DFT results

| Formula | Space group | Case | Method | Remark | Result |
|---|---|---|---|---|---|
| stannite copper magnesium tin selenide | - | conduction electrons | r2SCAN + SOC | The undoped crystal's own electrons and holes change the coefficient by 10 μV/K or more up to 10¹⁸ per cm³ at 600 K and up to 10¹⁹ at 900 K, and the second set's often at heavier doping and lower temperature too. Those values hang on the gap, and on giving electrons and holes the same relaxation time. r2SCAN usually makes a gap too narrow. HSE06 gives these bands a gap of 0.91 eV | highest power factor normalised by the relaxation time at 300 K with a Seebeck coefficient of magnitude no less than 100 microvolts per K 0.88 ×10¹⁰ W/(m K² s); highest power factor normalised by the relaxation time at 600 K with a Seebeck coefficient of magnitude no less than 100 microvolts per K 2.9 ×10¹⁰ W/(m K² s) |
| O6PdSrTe | P312 | p-type carriers | HSE06 + SOC | - | peak relaxation-time-normalized power factor at 300 K 7.4 ×10¹⁰ W/(m K² s); peak relaxation-time-normalized power factor at 600 K 16 ×10¹⁰ W/(m K² s); peak relaxation-time-normalized power factor at 900 K 19 ×10¹⁰ W/(m K² s) |
| Ba2GeAs2 | P21/c | electrons | HSE06 + SOC | - | peak relaxation-time-normalized power factor at 300 K 13 ×10¹⁰ W/(m K² s); peak relaxation-time-normalized power factor at 600 K 25 ×10¹⁰ W/(m K² s); peak relaxation-time-normalized power factor at 900 K 33 ×10¹⁰ W/(m K² s) |
| F2NaNbO2 | P2_1/c | p-type carriers | HSE06 + SOC | The holes are so heavy that they may hop rather than move in bands, which the calculation assumes | peak relaxation-time-normalized power factor at 300 K 15 ×10¹⁰ W/(m K² s); peak relaxation-time-normalized power factor at 600 K 16 ×10¹⁰ W/(m K² s); peak relaxation-time-normalized power factor at 900 K 17 ×10¹⁰ W/(m K² s) |
| TeSeO | P21/m | electrons | HSE06 + SOC | - | highest power factor normalised by the relaxation time at 300 K with a Seebeck coefficient of magnitude no less than 100 microvolts per K 9.8 ×10¹⁰ W/(m K² s); highest power factor normalised by the relaxation time at 600 K with a Seebeck coefficient of magnitude no less than 100 microvolts per K 32 ×10¹⁰ W/(m K² s) |
| HfTe5 | Cmcm | holes | r2SCAN + SOC | The undoped crystal's own electrons and holes change the coefficient by 10 μV/K or more up to 10¹⁹ per cm³ at 300 K, up to 10²⁰ at 600 K and up to 10²⁰ at 900 K, and the second set's often at heavier doping and lower temperature too. Those values, of which some even have their sign reversed, hang on the gap, and on giving electrons and holes the same relaxation time. r2SCAN can close a real gap. HSE06 gives these bands a gap of 0.06 eV | peak relaxation-time-normalized power factor at 300 K 9.6 ×10¹⁰ W/(m K² s); peak relaxation-time-normalized power factor at 600 K 24 ×10¹⁰ W/(m K² s); peak relaxation-time-normalized power factor at 900 K 36 ×10¹⁰ W/(m K² s) |
| AuITe2 | Pmma | conduction electrons | r2SCAN + SOC | The undoped crystal's own electrons and holes change the coefficient by 10 μV/K or more up to 10²⁰ per cm³ at 300 K, up to 10²¹ at 600 K and up to 10²¹ at 900 K, and the second set's often at heavier doping and lower temperature too. Those values, of which some even have their sign reversed, hang on the overlap, and on giving electrons and holes the same relaxation time. r2SCAN can close a real gap. HSE06 gives these bands no gap | peak relaxation-time-normalized power factor at 300 K 1.5 ×10¹⁰ W/(m K² s); peak relaxation-time-normalized power factor at 600 K 7.9 ×10¹⁰ W/(m K² s); peak relaxation-time-normalized power factor at 900 K 14 ×10¹⁰ W/(m K² s) |
| Ba2Ca2OSb2 | I4/mmm | conduction electrons | r2SCAN + SOC | The undoped crystal's own electrons and holes change the coefficient by 10 μV/K or more up to 10¹⁸ per cm³ at 600 K and up to 10¹⁸ at 900 K, and the second set's often at heavier doping and lower temperature too. Those values hang on the gap, and on giving electrons and holes the same relaxation time. r2SCAN usually makes a gap too narrow. HSE06 gives these bands a gap of 0.72 eV | peak relaxation-time-normalized power factor at 300 K 2.7 ×10¹⁰ W/(m K² s); peak relaxation-time-normalized power factor at 600 K 7.0 ×10¹⁰ W/(m K² s); peak relaxation-time-normalized power factor at 900 K 12 ×10¹⁰ W/(m K² s) |
| defect chalcopyrite mercury indium selenide | - | conduction electrons | r2SCAN + SOC | - | peak relaxation-time-normalized power factor at 300 K 1.3 ×10¹⁰ W/(m K² s); peak relaxation-time-normalized power factor at 600 K 3.7 ×10¹⁰ W/(m K² s); peak relaxation-time-normalized power factor at 900 K 6.6 ×10¹⁰ W/(m K² s) |
| Cs2NaYCl6 | Fm-3m | electrons | HSE06 + SOC | - | peak relaxation-time-normalized power factor at 300 K 16 ×10¹⁰ W/(m K² s); peak relaxation-time-normalized power factor at 600 K 32 ×10¹⁰ W/(m K² s); peak relaxation-time-normalized power factor at 900 K 37 ×10¹⁰ W/(m K² s) |
| C6H12Li2O12S2 | P-1 | conduction electrons | r2SCAN + SOC | The electrons are so heavy that they may hop rather than move in bands, which the calculation assumes | peak relaxation-time-normalized power factor at 300 K 3.7 ×10¹⁰ W/(m K² s); peak relaxation-time-normalized power factor at 600 K 2.5 ×10¹⁰ W/(m K² s); peak relaxation-time-normalized power factor at 900 K 1.8 ×10¹⁰ W/(m K² s) |
| tetragonal InTe | I4/mcm | electrons | r2SCAN + SOC | The undoped crystal's own electrons and holes change the coefficient by 10 μV/K or more up to 10¹⁹ per cm³ at 300 K, up to 10²⁰ at 600 K and up to 10²⁰ at 900 K, and the second set's often at heavier doping and lower temperature too. Those values hang on the overlap, and on giving electrons and holes the same relaxation time. r2SCAN can close a real gap. HSE06 gives these bands a gap of 0.15 eV | highest power factor normalised by the relaxation time at 300 K with a Seebeck coefficient of magnitude no less than 100 microvolts per K 8.1 ×10¹⁰ W/(m K² s); highest power factor normalised by the relaxation time at 600 K with a Seebeck coefficient of magnitude no less than 100 microvolts per K 36 ×10¹⁰ W/(m K² s) |
| CuAu-I Ga0.5Al0.5As | - | conduction electrons | r2SCAN + SOC | - | peak relaxation-time-normalized power factor at 300 K 11 ×10¹⁰ W/(m K² s); peak relaxation-time-normalized power factor at 600 K 41 ×10¹⁰ W/(m K² s); peak relaxation-time-normalized power factor at 900 K 84 ×10¹⁰ W/(m K² s) |
| As2Ba5O2 | Ima2 | conduction electrons | r2SCAN + SOC | - | highest power factor normalised by the relaxation time at 300 K with a Seebeck coefficient of magnitude no less than 100 microvolts per K 2.3 ×10¹⁰ W/(m K² s); highest power factor normalised by the relaxation time at 600 K with a Seebeck coefficient of magnitude no less than 100 microvolts per K 12 ×10¹⁰ W/(m K² s) |
| Sr2MoO5 | P1 | electrons | HSE06 + SOC | - | peak relaxation-time-normalized power factor at 300 K 9.8 ×10¹⁰ W/(m K² s); peak relaxation-time-normalized power factor at 600 K 19 ×10¹⁰ W/(m K² s); peak relaxation-time-normalized power factor at 900 K 26 ×10¹⁰ W/(m K² s) |
| K2MgB4N4H20 | I41/a | holes | r2SCAN + SOC | The holes are so heavy that they may hop rather than move in bands, which the calculation assumes | peak relaxation-time-normalized power factor at 300 K 8.7 ×10¹⁰ W/(m K² s); peak relaxation-time-normalized power factor at 600 K 9.3 ×10¹⁰ W/(m K² s); peak relaxation-time-normalized power factor at 900 K 9.4 ×10¹⁰ W/(m K² s) |